First-principles data

At the PBEsol level, Zn4MgSSe4 (#119) (-1% uniaxial strain parallel to [001]) shows a lowest ω_opt(Γ) (< 0 if imaginary) of 46.58 1/cm. According to HSE06, gamma-TiCu (P4/nmm) has a lowest ω_opt(Γ) (< 0 if imaginary) of 183.4 1/cm.